Computed values

We ran r²SCAN on PtCuB (space group Fddd) and found that its theoretical band gap is 0.00 eV.

When orthorhombic CsSnBr3 (space group Pnma) is calculated with HSE06, the theoretical least direct gap is 1.19 eV.

When SnGa₂Br₈ (space group C2/m) is calculated with HSE06, the theoretical least direct gap is 3.79 eV.

When Al₆NbSc (space group P4/mmm) is calculated with r²SCAN, the shear modulus is 87 GPa and the Young's modulus is 207 GPa.

We ran r²SCAN on SrCs₂Br₂Cl₂ (space group I4/mmm) and found that its electronic permittivity by r2SCAN is 2.54.

We ran r²SCAN on CoCaO₃ (space group Pnma) and found that its largest atomic moment is 0.79 μB and its magnetisation is 0.23 T.

We ran HSE06 on strontium gallium tantalate (Sr₂GaTaO₆) (space group I4/m) and found that its energy of formation is -2.86 eV per atom.

We ran r2SCAN+rVV10 on Li2ZrTeO6 (space group R3) and found that its density is 5.14 g/cm³, its energy above competing phases is -5 meV/atom and its cohesive energy is 5.24 eV/atom.

We ran r2SCAN+U on CoKIO₆ (space group P312) and found that its density is 4.10 g/cm³ and its energy above competing phases is 18 meV/atom.

We ran HSE06 on K₂PoO₃ (space group Cm) and found that its energy of formation is -1.31 eV per atom.

We ran r²SCAN on Cu₄KS₄ (space group I4/mmm) and found that its volume is 18.6 Å³ per atom.

When Tl₂CoZr₆ (space group P-62m) is calculated with r²SCAN, the volume is 21.7 Å³ per atom.